Calculations on NiAs-type NiBi in P63/mmc with DFT-r2SCAN yield a Ni 3d PDOS per atom integrated over occupied states of 8.9, an EF-referenced center of mass of the occupied Ni 3d partial DOS of -1.82 eV, a Bi 6s PDOS per atom integrated over occupied states of 1.8, an EF-referenced center of mass of the occupied Bi 6s partial DOS of -11.30 eV, a Bi 6p PDOS per atom integrated over occupied states of 3.3 and an EF-referenced center of mass of the occupied Bi 6p partial DOS of -3.60 eV.
With r2SCAN+rVV10, we obtain for Ba5SrAs4 in Immm an optical reflectivity R at 450 nm of 35 %, an optical reflectivity R at 550 nm of 34 %, an optical reflectivity R at 633 nm of 31 % and an optical reflectivity R at 650 nm of 31 %.
With r2SCAN+rVV10, we obtain for Rb2SrInSb2 in Ibam a zz component of the Rb electric-field-gradient tensor in its principal axis system of -2.47 ×10²¹ V/m², a rubidium electric field gradient (EFG) asymmetry parameter of 0.92, a Rb NQCC (absolute value) of 7.96 MHz, a highest nuclear quadrupole resonance frequency of rubidium of 4.51 MHz, a zz component of the Sr electric-field-gradient tensor in its principal axis system of 2.69 ×10²¹ V/m² and a strontium electric field gradient (EFG) asymmetry parameter of 0.06.
Calculations on CaYPt2 in Pmn21 with DFT-r2SCAN yield a density of electronic states at εF of 0.34 per eV per atom.